Formula	Symmetry	Theory	Remark	Mixing energy relative to RuCo4Ag3 and RuNi4Ag3 in the Cm structure [meV per atom]
Ag6Co3Ni5Ru2	P1, No. 1	BEEF-vdW	doubtful: it includes the strain energy of another functional's geometry	-1.011